According to ωB97X-D3(BJ), the product complex of the gas-phase ligand exchange Co(tmeda)Cl2 + Al(CH3)3 → Co(tmeda)(CH3)Cl + Al(CH3)2Cl (quartet; tmeda: tetramethylethylenediamine) has a Co-Cl internuclear distance for the bond broken in going from reactants to products of 2.98 Å, a Mayer bond order for the cobalt–chlorine bond that undergoes cleavage in the reaction of 0.15, an Al-C internuclear distance for the bond broken in going from reactants to products of 4.14 Å, a Mayer bond order for the aluminum–carbon bond that undergoes cleavage in the reaction of 0.00, a Co-C bond distance (bond that forms during the reaction) of 1.99 Å and a Mayer bond index of the Co-C bond that the reaction creates of 1.03.

At the ωB97X-D3(BJ) level, the reactant adduct in the vapor-phase ligand-exchange step CoCl2 + SiH2Cl2 → CoHCl + SiHCl3 (quartet state) shows a Co-Cl internuclear distance for the bond broken in going from reactants to products of 2.16 Å, a Mayer bond order for the cobalt–chlorine bond that undergoes cleavage in the reaction of 0.92, a Si-H internuclear distance for the bond broken in going from reactants to products of 1.47 Å, a Mayer bond order for the silicon–hydrogen bond that undergoes cleavage in the reaction of 0.95, a Co-H bond distance (bond that forms during the reaction) of 3.75 Å and a Mayer bond index of the Co-H bond that the reaction creates of 0.00.